First-principles data

Within DFT-r2SCAN, In2GaP2As (C2) is found to have a ΔEf of -0.40 eV/atom.